Calculated properties

crystal; symmetry; functional; remark; result
HfTiCAs; P63mc; r2SCAN; -; ΔEf -1.03 eV per atom
ZrPt2Zn2; I4/mmm; r2SCAN; -; "real part of the relative permittivity at 633 nm -1.3; imaginary part of the dielectric function at 633 nm 16"
Na6O(PO4)Br; F-43m; HSE06; -; "computed min. direct gap 4.03 eV; computed SOC-corrected band gap 3.97 eV"
Mg3CuSi2; Pnma; r2SCAN; -; "unscreened Drude plasma energy 3.53 eV; lowest of the three principal unscreened plasma energies 2.85 eV; lowest-energy plasmon 14.60 eV; localized surface plasmon resonance quality factor −ε1/ε2 at 633 nm 0.20; αs (opaque sample) 41 %; luminous transmittance T_lum for a 10 nm thin film 24 %"
CaPtCuSi2; I-4m2; r2SCAN; -; "stiffness matrix element C11 194 GPa; stiffness matrix element C12 57.4 GPa; stiffness matrix element C13 91.0 GPa; stiffness matrix element C33 204 GPa; stiffness matrix element C44 64.0 GPa; stiffness matrix element C66 33.7 GPa"
Ta2CN; P4/mmm; r2SCAN; -; "5d-projected local density of states at the Fermi level per eV per tantalum atom 0.54; 2p-projected local density of states at the Fermi level per eV per carbon atom 0.15; 2p-projected local density of states at the Fermi level per eV per nitrogen atom 0.14"
AgMgGe2O6; C2/c; r2SCAN; elastically unstable; theoretical density 5.15 g/cm³
Cs2KPdF6; I4/mmm; r2SCAN; -; "modulus of rigidity 17.5 GPa; elastic modulus 45.7 GPa; Poisson's coefficient ν 0.30; theoretical density 4.56 g/cm³; incompressibility K 38.5 GPa; universal anisotropy factor AU 0.89"